According to PET-MAD-S 1.6+D3(BJ) (machine-learned potential), a CdSiN$_{2}$(11-20) slab (R3m) (7.8 Å film) has a surface formation energy of 0.70 J m⁻².